DFT results

Compound  Symmetry  Functional  Calculated min. direct gap [eV]
AlGaSb2  P3m1  DFT-PBEsol  0.146